## ordered BaAl$_{1.5}$Ga$_{0.5}$Se$_4$ [Pm]
GGA-PBEsol results
volume: 28.2 Å^3/atom

## BaSrRu2O6 [Imm2]
HSE results
total magnetic moment per atom: 0.40 μB/atom

## TiTaO$_4$ (001) surface [P2/c], t$_{film}$ = 10.0 Å
PBEsol+U results
CBM depth below vacuum: 3.73 eV

## Nb$_2$Ni$_7$ [C2/m]
MACE-MPA-0 (machine-learned potential) results
B$_0$: 228 GPa

## Ga$_2$Al$_2$NP$_3$ [Pm]
GGA-PBEsol results
theoretical maximum bandgap in the neighbourhood of the Fermi energy: 0.598 eV
theoretical HOMO-LUMO energy gap ΔE$_{HL}$: 0.598 eV

## Nb$_2$Mo$_2$AlC$_3$ [P6$_3$/mmc], Cd substitutional on Al ($\mathrm{Cd_{Al}}$), dopant: Cd, 25%
LDA results
electronic DOS in a window of about ±0.4 eV centered on the Fermi energy: 0.441 states/eV per atom

## V$_3$AlC$_2$ [P6$_3$/mmc]
r2SCAN+rVV10 results
electronic DOS in a window of about ±0.4 eV centered on the Fermi energy: 0.472 states/eV per atom

## Nb$_2$V$_2$CN$_3$ (11$\bar{2}$0) surface [P3m1], t$_{film}$ = 4.3 Å
r²SCAN results
theoretical band gap E$_g$: 0.00 eV